First-principles data

Formula & Symmetry & Method & Effective mass of electrons [m0] \\
\hline
LiTmIn2Cl6 & P21/c & r2SCAN+rVV10 & 0.66 \\